1. H-covered Ge(001)-2×1, strained by −1.5% in its plane, reaction H* + H* → H2(g) (recombinative desorption; both atoms leave one Ge atom) with both atoms from the first of two neighbouring top atoms that aren't dimerised (GeH-H and GeH-H), 2.48 nm² cell: HSE06-D3(BJ)//r²SCAN+rVV10 (remark: r2SCAN+rVV10 missed its lab check on barriers) activation energy Ea 1.73 eV, energy barrier of the reverse surface reaction, from adsorbed products 0.73 eV
2. HfZrO4 [Pc], Ti_Hf center, polar orthorhombic phase, Hf and Zr in alternate (001) planes, charge -1, spin 1/2, about C1 symmetry, nucleus: Hf with 7 O at 2.04 to 2.30 Å, 3.75 Å from the atom with the most spin: PBEsol on HSE06 geometries spin-up minus spin-down electron count in the atom's Voronoi cell 0.003 electrons
3. Ni(CH2CHCH2)(ads) → Ni(CH2CHCH)(ads) + H(ads) on NiAl(110) with mixed Al/Ni termination: harmonic transition-state theory on optB88-vdW//rev-vdW-DF2 (remark: the same calculation in rev-vdW-DF2 missed its lab check on barriers) log10 k_fwd (s⁻¹) at 200 °C -1.2, log10 k_fwd (s⁻¹) at 300 °C 1.1, log10 k_fwd (s⁻¹) at 400 °C 2.7, log10 of the reverse rate constant in s⁻¹ at 300 °C, per site at unit coverages 6.5
4. SiC [P63mc], one Ge atom replacing C at a (6,2) stacking fault (double Shockley type) on the (0001) plane, 4H polytype, Zhdanov symbol read towards the Si-terminated face, charge state q = 0: HSE06 on r²SCAN geometries (VASP) (remark: not checked against measurements) segregation energy E_seg from a cubic site in the bulk to the site nearest the stacking-fault plane (negative values indicate attraction) 0.020 eV, minimum segregation energy over sites near the fault (with respect to the cubic site in the bulk, negative for attraction) 0.010 eV
5. the gas-phase dissociation Sb(SiH3) → Sb + SiH3: B2GP-PLYP-D3(BJ)//ωB97X-D3(BJ) (remark: not checked against measurements) ΔE_diss(0 K) 2.18 eV
6. a free-standing (111) film of 5 cation layers cut from polar orthorhombic (Pca21) HfO2, polar axis c, at +1.5% biaxial strain, bare: one-shot HSE06 on r²SCAN+rVV10 orbitals and geometries (remark: not checked against measurements; includes the effect of the field from its faces' net charge) (E_slab − N·E_bulk)/(2A), with E_bulk at the same strain as the slab 1.399 J/m2, energy relative to the unstrained bulk monoclinic (P21/c) phase 490.7 meV per cation
7. clean (101) facet of anatase-phase TiO2, ordered monolayer of the phosphonic acid C8H19O3P (R-PO(OH)2 → RPO3H* + H*, R = octyl, H* on a surface anion): BEEF-vdW on rev-vdW-DF2 geometries (remark: not checked against measurements; a small difference, which magnifies errors) differential reaction energy per molecule from 2.58 to 3.45 molecules/nm² (negative = favorable) -2.1 eV
8. gaseous ZrCl2(OEt), name: dichloro(ethoxo)zirconium: binary-encounter-Bethe (BEB) theory on Hartree-Fock orbitals with an ωB97M-V threshold (remark: not checked against measurements; Hartree-Fock's electronic state may differ from DFT's) 50 eV total electron ionisation (EI) cross-section 15.8 Å², 70 eV total electron ionisation (EI) cross-section 16.8 Å², 100 eV total electron ionisation (EI) cross-section 16.4 Å², 200 eV total electron ionisation (EI) cross-section 13.1 Å², 500 eV total electron ionisation (EI) cross-section 7.69 Å², 1000 eV total electron ionisation (EI) cross-section 4.66 Å²
9. free pair of neutral chromium and silver atoms, lowest state identified, atoms colliding head-on, vs. initial relative kinetic energy: scalar-relativistic CCSD(T) (remark: not checked against measurements) turning-point distance for a collision energy of 10 eV 1.592 Å, turning-point distance for a collision energy of 30 eV 1.342 Å, turning-point distance for a collision energy of 100 eV 1.055 Å, turning-point distance for a collision energy of 300 eV 0.819 Å, turning-point distance for a collision energy of 1000 eV 0.603 Å, turning-point distance for a collision energy of 3000 eV 0.4215 Å
10. H_fcc/Ru(0001) at θ_H = 1, N atom (in C3H2CoNO4; bonded to H, O and Co, and to Ru of the surface) of reacted Co(CO)3(NO) (turned into C3HCoNO4 (with H from the slab, on H and Ru)), surface concentration Γ = 0.99 nm⁻²: r²SCAN ΔSCF on r²SCAN+rVV10 geometries (remark: its lab check passed, but had no case like this; other products may be lower) N 1s binding energy (referenced to the Fermi level, calibrated to one measured line) 399.26 eV
11. dried a-SiO2 with strained, exposed Si atoms and 1.4 free OH groups per nm², surface Si atom (bonded to 3 O, and to C of the adsorbate; 1.3 Å below the adsorbate-free surface's top heavy atom) beside reacted CF2 (inserted into a surface Si-O bond), surface concentration Γ = 0.69 nm⁻²: r²SCAN on r²SCAN+rVV10 geometries (remark: one small patch, and a learned potential made the glass; the surface is metastable, as it has a lower form; other products may be lower) atoms-in-molecules (AIM) charge on Si in the ground state 3.09 e, Bader atomic charge q(Si) in the core-hole final state, hole charge counted 2.92 e
12. free pair of neutral chromium and bromine atoms, Φ = V/VC, with VC the bare-nucleus Coulomb repulsion, lowest electronic state found: scalar-relativistic r²SCAN (remark: not checked against measurements) screening function φ(0.6 Å) 0.0390, screening function φ(0.7 Å) 0.0276, screening function φ(0.8 Å) 0.0195, screening function φ(0.9 Å) 0.0136, screening function φ(1 Å) 0.00953, screening function φ(1.1 Å) 0.00672